Computed values

hcp copper (P6$_{3}$/mmc) / vdW-DF-cx / electronic density of states near the Fermi level (within about 0.2 eV) 0.312 states/eV per atom / average electron speed at the Fermi level 10.27 10⁵ m/s
LaRu2Si2 (I4/mmm) / DFT (PBEsol) / electronic density of states near the Fermi level (within about 0.2 eV) 0.442 states/eV per atom
BrNbSb (P3m1), +0.5% biaxial strain in the (0001) plane / WC / electronic density of states near the Fermi level (within about 0.2 eV) 0.710 states/eV per atom / average electron speed at the Fermi level 3.457 10⁵ m/s
OP$_{2}$Se$_{2}$ (P4/nmm) / DFT-LDA (remark: doubtful) / electronic density of states near the Fermi level (within about 0.2 eV) 0.073 states/eV per atom
GeSn3C4 (Pmm2) / r²SCAN+rVV10 / electronic density of states near the Fermi level (within about 0.2 eV) 0.259 states/eV per atom
MoAl (Cmmm) / r2SCAN meta-GGA / electronic density of states near the Fermi level (within about 0.2 eV) 0.520 states/eV per atom / average electron speed at the Fermi level 6.499 10⁵ m/s
As$_{3}$Ga$_{3}$PSb (Pm) / DFT (PBEsol) / electronic density of states near the Fermi level (within about 0.2 eV) 0.170 states/eV per atom
AgIn intermetallic (P$\bar{3}$m1), +2% biaxial strain in the (0001) plane / r²SCAN+SOC (remark: doubtful: the k-mesh, or the interpolation on it, may be too coarse) / electronic density of states near the Fermi level (within about 0.2 eV) 0.342 states/eV per atom / average electron speed at the Fermi level 9.922 10⁵ m/s